Calculated properties

Calculations on R-3m Bi<sub>2</sub>Se<sub>3</sub>(0001) covered by F-43m GaAs(111)B with r2SCAN+rVV10 yield a work of separation of 0.22 J/m², a shortest distance across of 2.55 Å and an interface dipole of 0.34 eV.
With r²SCAN, we obtain for the CuGa<sub>2</sub>/GaN(000-1) contact an interface energy of 0.91 J/m².